HSE06 predicts that Sc2Br2Cl [C2/m] has a calculated electronic band gap of 1.2 eV.

HSE06 predicts that Mn2Ti3W(PO4)6 [R3] has a calculated electronic band gap of 1.1 eV.